Computed values

crystal & symmetry & method & remark & result \\
\hline
ordered YbGe0.75Si0.25 & Pmm2, #25 & r²SCAN & - & Yb 5d PDOS per atom integrated over occupied states 1.8; mean energy of the filled ytterbium 5d states measured from the Fermi level -3.28 eV; Yb 4f PDOS per atom integrated over occupied states 13.7; mean energy of the filled ytterbium 4f states measured from the Fermi level -0.32 eV; Ge 4s PDOS per atom integrated over occupied states 1.2; mean energy of the filled germanium 4s states measured from the Fermi level -8.75 eV \\
C7H10F6O3 & P21, #4 & r2SCAN+rVV10 & - & electron mass in a direction 13° away from the perpendicular to the b–c plane 1.0 m₀; b-axis electron effective mass 1.5 m₀; effective mass of electrons at an angle of 13° to the crystallographic c axis 2.5 m₀ \\
TaPd5As & P4/mmm, #123 & r²SCAN & - & real part of the relative permittivity at 633 nm 5.1; dielectric loss factor ε″ at 633 nm wavelength 34 \\
NiRh2Ir8 & C2/m & r²SCAN & - & compression modulus 342 GPa \\
Y3MgC4 & Immm, #71 & r²SCAN & - & L* 70; a* coordinate in CIELAB color space 1; b* value 11; chroma C* 11 \\
K5CuTeS2 & P4/mmm, #123 & HSE & - & calculated direct gap Eg^dir 2.73 eV; calculated band gap with SOC 2.50 eV; calculated minimum direct band gap with spin-orbit coupling 2.66 eV \\
GaCrAsO6 & P42nm & r2SCAN+U & - & nearest-neighbour As–O distance 1.83 Å; nearest-neighbour Cr–O distance 1.90 Å; nearest-neighbour Ga–O distance 1.95 Å \\
TlNpSnBr6 & P-31c, #163 & r2SCAN+rVV10 & - & nearest-neighbour Np–Br distance 2.90 Å; nearest-neighbour Sn–Br distance 2.97 Å; nearest-neighbour Tl–Br distance 3.27 Å \\
ordered TiTe0.5S1.5 & Pm, #6 & r2SCAN+rVV10 & - & C11 117 GPa; C12 31.0 GPa; C13 8.8 GPa; C22 101 GPa; C23 11.4 GPa; C33 32.9 GPa \\
ordered In0.5Al0.5Te & I4/mcm, #140 & r2SCAN+rVV10 & - & mean In Bader volume 27.3 Å³; mean Al Bader volume 8.3 Å³; mean Te Bader volume 42.8 Å³ \\
HfRhPdGa & I-4m2, #119 & r²SCAN & - & nearest-neighbour Hf–Pd distance 2.77 Å; nearest-neighbour Hf–Rh distance 2.77 Å; nearest-neighbour Rh–Ga distance 2.77 Å \\
MnNiRh4Ga2 & P4/mmm, #123 & r²SCAN & - & R at λ = 450 nm 55 %; R at λ = 550 nm 55 %; R at λ = 633 nm 56 %; R at λ = 650 nm 56 % \\
Ti2Ni2Ga & Immm, #71 & r²SCAN & - & cell volume per atom 13.8 Å³ per atom \\
MgZn3Ga & P21/m, #11 & r²SCAN & - & Ga NQCC (absolute value) 25.9 MHz; highest zero-field quadrupole resonance frequency of the Ga nuclei 13.6 MHz \\
CuZn2Ga & Pmmn, #59 & r²SCAN & - & heat of formation -0.01 eV/atom \\
Sr5Ca & Cmmm, #65 & r²SCAN & - & compression modulus 12 GPa \\
Rb2CdThSe4 & P2/m, #10 & r2SCAN+rVV10 shifted to the HSE06 gap & - & refractive index at 589 nm nearly normal to the ab plane 2.40; RI at 589 nm (vibration direction 5° from a) 2.60; refractive index for 589 nm light polarised parallel to the b-axis 2.62 \\
Al2TiCl8 & P21/c, #14 & r2SCAN+U+rVV10 & - & net spin moment 0.00 Bohr magnetons per atom \\
SrSn4Te6 & P1, #1 & r2SCAN+rVV10 & - & convex hull distance ΔE_hull 101 meV per atom; atomization energy per atom 3.29 eV/atom; crystallographic density Dx 5.76 g/cc; DFT+SOC formation energy -0.475 eV/atom \\
AuGa4S7 & Pmn21, #31 & HSE & - & calculated direct gap Eg^dir 0.64 eV; calculated band gap with SOC 0.60 eV \\
Pm6IrO12 & R-3, #148 & HSE & 4f levels left out & calculated energy gap 2.14 eV \\
Pt6Ga8Ge & R-3 & r²SCAN & - & imaginary part of the dielectric constant due to interband transitions at 3 eV 17; imaginary part of the dielectric constant due to interband transitions at 5 eV 7.4 \\
Mn6CN & R-3 & r²SCAN & - & net spin moment 0.00 Bohr magnetons per atom \\
Ga2SbS4 & I4/m, #87 & r2SCAN+rVV10 & - & electron density-of-states effective mass 9.3 m₀; effective density of states in the conduction band at 300 K 7.1e+20 cm^-3; separation between the lowest conduction band and the next one of the same spin 0.00 eV; hole mass 3.0 m₀; mh* (DOS) 5.2 m₀; Nv at 300 K 3e+20 cm^-3 \\
V2MnB2 & P4/mbm, #127 & r²SCAN & - & cell volume per atom 9.2 Å³ per atom \\
NaCaNpCl6 & P-31c, #163 & r2SCAN+rVV10 shifted to the HSE06 gap & - & refractive index perpendicular to the c axis at 589 nm 1.72; c-axis refractive index at 589 nm 1.66 \\
stibiocolumbite (NbSbO4) & - & r²SCAN & - & bulk modulus 70.9 GPa \\
Ba3InBi3 & Pnma, #62 & r2SCAN+rVV10 & - & average Bader charge of Ba 1.27 e; average Bader charge of In 0.18 e; average Bader charge of Bi -1.33 e \\
LiAgGeF6 & P-31c, #163 & r²SCAN & - & F 2p PDOS per atom integrated over occupied states 5.6; occupied F 2p band center relative to the valence band maximum -4.40 eV \\
BiMo2O7(O3) & P21/m, #11 & r2SCAN+rVV10 & - & Mo NQCC (absolute value) 5.38 MHz; highest zero-field quadrupole resonance frequency of the Mo nuclei 1.43 MHz \\
YPdAs2 & I4/mmm & r²SCAN & - & L* 75; a* coordinate in CIELAB color space 3; b* value -1; chroma C* 4 \\
Sr3Mg3Sn8 & Immm & r²SCAN & - & mean Sr Bader volume 21.5 Å³; mean Mg Bader volume 11.3 Å³; mean Sn Bader volume 38.8 Å³ \\